First-principles data

rhombohedral ordered ZnSe₀.₇₅Te₀.₂₅ (R3m) by r²SCAN (remark: without LO-TO splitting) => highest optical phonon frequency at Γ 235 cm⁻¹
tetragonal ordered Ga₀.₅Al₀.₅N (P4/nmm), sheared by +4.5% between the [110] and [001] axes by GGA-PBEsol (remark: without LO-TO splitting) => highest optical phonon frequency at Γ 714 cm⁻¹